Simulation summary

B(Mg) in Mg3CdTe4 [P-43m] (ordered phase of the alloy) was studied in HSE (remark: a further charge may be stable; this method missed its lab check), where its most positive stable charge state equals 1 e and its q_min (lowest stable charge state) equals -1 e.
Within r²SCAN on r²SCAN+rVV10 geometries, a Cl atom (bonded to Si) of intact adsorbed SiHCl3 on hydroxylated (001) face of anatase-phase TiO2 bearing 4.7 terminal OH groups per square nanometer (surface coverage 0.78 nm⁻²) (remark: the real surface's full reconstruction is left out) is found to have an atoms-in-molecules (AIM) charge on Cl in the ground state of -0.74 e, a net Bader charge of the core-ionized chlorine atom, core-hole charge included of 0.03 e and a change in adsorbate Bader electron population from the ground state to the core-hole state (overestimates electron transfer) of 0.16.
Within HSE, the (B(Si)–V(O)) defect complex in zircon-type HfSiO4 (charge 0, spin 1/2, about Cs symmetry, nucleus: Hf with 8 O at 2.12 to 2.29 Å, 6.58 Å from the atom with the most spin) (remark: hardly checked against measurements for such a metal; the orbital term is left out, and may be large; the isotropic part lacks core polarization) is found to have a principal component of A(¹⁷⁷Hf) with the smallest absolute value of 16.9 MHz, a ¹⁷⁷Hf principal hyperfine coupling constant (middle by magnitude) of 17.3 MHz and a ¹⁷⁷Hf A-tensor eigenvalue of largest magnitude of 18.9 MHz.
One impact of a neutral 50 eV Ar atom on α-quartz SiO2(0001) with 9.7 geminal silanols per nm², after adding 2.8 HF per nm² (incident along the normal, on a line that passes 1.49 Å from H 2.4 Å above the top and 1.65 Å from O 1.6 Å above the top, slab at 0 K) was studied in PBEsol on r²SCAN geometries (remark: not checked against measurements; a longer run might end differently; one trajectory, not a mean), where its permanent energy change from the Ar impact (relaxed slab with the Ar and any ejected species at rest, vs. untouched slab and free projectile) equals 2.71 eV.
Within transition-state theory on r²SCAN+rVV10, the reaction Si-O + H2 → Si-H + H-O of one molecule with one Si-O bond in amorphous Hf2Si2O5N2 (at one 1.64 Å bond picked for a low transition state, with the attacked Si bonded to 3 O and 1 N, and the leaving O to 1 Si and 2 Hf at angles of 90° and 138° to the bond) (remark: not checked against measurements; a learned potential made the glass; other bonds change too; the search is unsure in glasses with a metal; the attacked bond doesn't fully break; no tunnelling or back reaction) is found to have a lg k at 400 °C (rate constant k in s⁻¹, reactant molecule already beside the bond) of 0.9, a log10(r/s⁻¹) for the per-bond rate r at 400 °C and an equilibrium gas pressure of 1 bar of -4.1, a lg k at 900 °C (rate constant k in s⁻¹, reactant molecule already beside the bond) of 5.2 and a log10(r/s⁻¹) for the per-bond rate r at 900 °C and an equilibrium gas pressure of 1 bar of 0.6.
Within DD-PBE0 on HSE06 geometries, La on Hf's site next to a vacancy of O in HfZrO4 [Pc] (polar orthorhombic phase, Hf and Zr in alternate (001) planes, charge +2, spin 1/2, on the O site with 2 Hf and 1 Zr at a mean 2.11 Å, about C1 symmetry, nucleus: O with 1 Hf at 2.01 Å, 1 Zr at 2.15 Å and 1 La at 2.46 Å, 2.33 Å from the atom with the most spin) (remark: the defect's images may have set the spin's place) is found to have a ¹⁷O Fermi contact term of -37.4 MHz, an A_dip(¹⁷O) (A∥ = A_iso + 2A_dip) of -50.8 MHz, a ¹⁷O C_Q of -5.04 MHz and a spin density integrated over the atom's Voronoi cell of 0.312 electrons.
Within HSE, the (Y(Al)–O(i)) defect complex in alpha-Al2O3 [R-3c] (charge -1, spin 1/2, about C1 symmetry, nucleus: Al with 6 O at 1.84 to 2.04 Å, 1.9 Å from the atom with the most spin) (remark: this charge is never the stable one; the isotropic part lacks core polarization) is found to have a smallest-magnitude principal value of the ²⁷Al hyperfine tensor of -10.3 MHz, an intermediate-magnitude principal value of the ²⁷Al hyperfine tensor of -12.3 MHz and a principal ²⁷Al hyperfine coupling of largest magnitude of -12.8 MHz.
Within r²SCAN ΔSCF on r²SCAN+rVV10 geometries, a surface Hf atom (bonded to 3 O and 4 F, and to O of the adsorbate; 2.1 Å below the adsorbate-free surface's top heavy atom) beside intact adsorbed acetone on monoclinic HfO2 (-111) surface after fluorination (18.3 × 10¹⁴ F atoms/cm²) (surface coverage 0.76 nm⁻²) (remark: its lab check passed, but had no case like this; the surface is metastable, as it has a lower form; a bond of the surface opens; less sure for a transition metal in a compound) is found to have a Hf 4f7/2 BE shift from the substrate signal of 0.98 eV, a Hf 4f7/2 initial-state shift vs. the substrate line of 0.76 eV and a final-state (screening) contribution to the Hf 4f7/2 binding energy shift from the substrate line of 0.22 eV.
Within HISS, C substituting for O, with F added, near the a-SiO2/a-InGaZnO4 interface (1.7 Å deep in a-InGaZnO4, measured from interface 1) (remark: one site in one model; includes a wider rearrangement of the stack; the passivant doesn't stay bonded at the defect; an unsure charge correction; not checked against measurements) is found to have a dissociation energy for release of a free F atom, defect charge q = +3 in both initial and final states of 5.43 eV.
hcp-Ru STGB (20-21)[1-210] with Mg solute (areal solute density 1/0.72 nm⁻²) was studied in r²SCAN (remark: this method missed its lab check), where its impurity segregation energy from substitutional solution in bulk ruthenium, energetically most favourable site (negative if bound) equals -0.99 eV.
Within transition-state theory on RPBE//r²SCAN+rVV10, the reaction NMe2* → NMe* + CH3* (ligand's decomposition on a metal; following HNMe2 → NMe2* + H) on bare Co(0001) surface (A = 0.84 nm² per surface cell) (remark: not checked against measurements) is found to have a decadic logarithm of the kinetic constant for passing over the barrier, k in s⁻¹, at 100 °C of -4.4, a decadic logarithm of the kinetic constant for passing over the barrier, k in s⁻¹, at 200 °C of -0.6, a decadic logarithm of the kinetic constant for passing over the barrier, k in s⁻¹, at 300 °C of 1.8 and a decadic logarithm of the kinetic constant for passing over the barrier, k in s⁻¹, at 400 °C of 3.5.
Within ωB97M-V/SMD//B3LYP-D4, the intermediate in the aqueous oxidation of the Si-C bond of SiF3-CH2SiH3 (a cluster model of SiC or SiCO) by H2SO5 (3 further explicit waters, etchant at 1 mol/L, its parts already together, multistep oxidation; at this point: adduct) is found to have a WBI(Si–C_leaving) of 0.78, an intrinsic atomic orbital partial charge on the central silicon atom of 1.93 e, an IAO charge q(C) of the leaving atom of -1.13 e and a Wiberg bond index of the newly formed Si–O bond of 0.40.
a Si dangling bond (backed by two Si and one Ge) with added O near the interface of SiO2 on Si0.5Ge0.5(001) strained to Si (0.8 Å into the Si0.5Ge0.5 from interface 2) was studied in HSE (remark: one site in one model; the site was built around H, so may be tight; a lower structure may be missing; the passivant also bonds to other atoms; not checked against measurements), where its dissociation energy for release of a free O atom, defect charge q = -1 in both initial and final states equals 6.06 eV, its oxygen binding energy referenced to the free atom (Fermi energy at the Si0.5Ge0.5 valence-band maximum, positive if favourable) equals 5.65 eV, its O binding energy E_b (free-atom reference, positive if bound, E_F at Si0.5Ge0.5 midgap) equals 6.02 eV and its BE w.r.t. free O atom (positive = bound, E_F at Si0.5Ge0.5 CB edge) equals 6.06 eV.
Ga on Si's site next to Si on C's site in 4H-SiC [P63mc] (4H polytype, charge 0, spin 1/2, on the hexagonal site of Si and the quasi-cubic site of C, about Cs symmetry, nucleus: Ga with 3 C at 1.95 to 1.96 Å and 1 Si at 2.29 Å, part of the defect, 2.29 Å from the atom with the most spin) was studied in r²SCAN on HSE06 geometries (remark: the isotropic part lacks core polarization; in a test radical the isotropic part was over 25% off the all-electron value), where its Fermi contact term for ⁶⁹Ga equals -61.2 MHz and its ⁶⁹Ga anisotropic hyperfine parameter b (A∥ = a + 2b) equals 72.2 MHz.
the step Ir(acac)3* → Ir(CH3C(O)CC(CH3)O)(acac)2* + H* on the (211) face of iridium precovered by 4.4 Al atoms per nm² (1.82 nm² cell, acac: acetylacetonate) was studied in harmonic transition-state theory on rev-vdW-DF2 (remark: this method missed its lab check on clean surfaces' barriers; may be too fast, as any rise to the separated fragments isn't counted), where its base-10 logarithm of the forward reaction rate constant in s⁻¹ at 200 °C equals 12.0, its base-10 logarithm of the forward reaction rate constant in s⁻¹ at 300 °C equals 12.4, its base-10 logarithm of the forward reaction rate constant in s⁻¹ at 400 °C equals 12.7 and its log10 of the reactive sticking probability at 300 °C equals 0.0.
The (Ti(Al)–Y(Al)) defect complex in wurtzite AlN (charge 0, spin 1/2, about Cs symmetry, nucleus: Al with 4 N at 1.87 to 1.91 Å, 2.95 Å from the atom with the most spin, mean of 2 alike) was studied in HSE (remark: the isotropic part lacks core polarization), where its smallest-magnitude principal value of the ²⁷Al hyperfine tensor equals 2.04 MHz, its intermediate-magnitude principal value of the ²⁷Al hyperfine tensor equals 2.38 MHz and its principal ²⁷Al hyperfine coupling of largest magnitude equals 3.99 MHz.
Within HSE06-D3(BJ)//r²SCAN+rVV10, the etch step *Sr + *OH + HF(g) + HF(g) → *Sr-F + HF(g) + H2O(g) (HF turning OH into H2O, with a second HF as the proton's relay, with its F going to Sr) on SrO-terminated tetragonal SrTiO3(001), hydroxylated, bearing 3.3 μ2-OH between Sr pairs and 3.3 lattice OH per nm² (surface area of 1.21 nm² per cell) (remark: not checked against measurements; the surface is metastable, as it has a lower form) is found to have an energy of the separated products relative to the separated reactants, at the most favourable site found of -0.75 eV.
The (F(O)–V(Be)) defect complex in wurtzite BeO [P6_3mc] (lowest-energy structure taken separately for each charge) was studied in HSEsol (remark: not checked against measurements), where its ΔV_rel (q = -1, E_F = E_V) equals 3.3 Å3, its V_rel (q = -1, E_F = CBM) equals -4.6 Å3, its ∂E^f/∂ε_biax, (001) plane, tensile ε > 0, q = -1, E_F = VBM equals -143 meV/%, its dE_f/dε for uniaxial stress ∥ [100] (ε > 0 in tension, q = -1, E_F = E_VBM, min. over orientations) equals -57 meV/% and its strain coefficient of the formation energy (tension positive) for uniaxial loading along [100] with free lateral relaxation, most positive over orientations, charge -1, Fermi level at E_V equals -51 meV/%.
Cu_Ga near the a-Al2O3/a-InGa3Zn2O8 interface (0.4 Å into the amorphous InGa3Zn2O8 from interface 1, at a site bonded to 4 O, Fermi level at the VBM of amorphous InGa3Zn2O8, against fcc Cu and α-Ga) was studied in HISS (remark: one site in one model; includes a wider rearrangement of the stack; not converged with the cell's size; its depth differs with its charge; a hybrid's energy for a metal is a doubtful reference; not checked against measurements), where its defect formation energy in charge state +3 equals 0.66 eV and its defect formation energy in charge state +2 equals 1.28 eV.
Within DD-PBE0 on HSE06 geometries, Al on Mg's site next to Ti on Mg's site in MgO [Fm-3m] (charge +1, spin 1, about C2v symmetry, nucleus: Ti with 6 O at 2.14 to 2.17 Å, part of the defect and with the most spin) (remark: transition-metal guests' couplings missed their lab check; much of the isotropic part may be the PAW potential's error; the orbital term is left out, and may be large) is found to have a ⁴⁷Ti isotropic hyperfine coupling constant of 40.0 MHz.
Within HSE, the (N(O)–V(O)) defect complex in c-In2O3 (N↑ − N↓ equivalent to 1 μB at q = +2 and 0 μB at q = +1, higher-lying local minimum at q = +1) (remark: one charge is never the lowest (negative U); the host also self-traps holes; such barriers missed their lab check, and real ones can be far lower) is found to have a hole capture barrier from Marcus theory (initial charge state +1) of 0.01 eV.
A surface F atom (bonded to Si of the adsorbate; level with the adsorbate-free surface's top heavy atom) beside reacted SiH3(NiPr2) (split into C6H16FNSi (with F from the slab, with no bond to the surface) and H (on Si)) on F/Si(100)-(2×1) (1 ML, one F per dimer atom) (surface coverage 0.85 nm⁻²) was studied in PBEsol ΔSCF on r²SCAN+rVV10 geometries (remark: its lab check passed, but had no case like this; other products may be lower), where its F 1s binding energy (referenced to the vacuum level of the adsorbate-free surface, calibrated to one measured line) equals 691.30 eV.
Within r²SCAN+rVV10 + transition-state theory with a kT/h prefactor, a near-interface Si dangling bond backed by three Si, SiO2 on Si(001) (0.7 Å into the Si from interface 2, total charge 0, reaction: Si-F + H2O → Si-OH + HF) (remark: one path at one site in one model; not checked against measurements) is found to have a log10 k_f (k_f in s⁻¹, ZPE-corrected) at 125 °C of -0.1, a log10 k_f (k_f in s⁻¹, ZPE-corrected) at 400 °C of 5.4, a log10 k_−1 (k_−1 in s⁻¹, reverse step, ZPE-corrected) at 125 °C of 2.8 and a log10 k_−1 (k_−1 in s⁻¹, reverse step, ZPE-corrected) at 400 °C of 7.1.
Within r²SCAN ΔSCF on r²SCAN+rVV10 geometries, a Mg atom (bonded to 2 C, and to 2 Ru and 2 Al of the surface) of intact adsorbed MgCp2 on clean RuAl(110) (surface coverage 1.00 nm⁻²) (remark: its lab check passed, but had no case like this; partly dissociated, with a bond stretched by over 18%; its calibration, in a metal, may not carry over; at best metastable, as a reacted form is lower) is found to have a Mg 2p3/2 core-level binding energy (CLBE, Fermi-level reference, aligned to one measured peak) of 49.85 eV.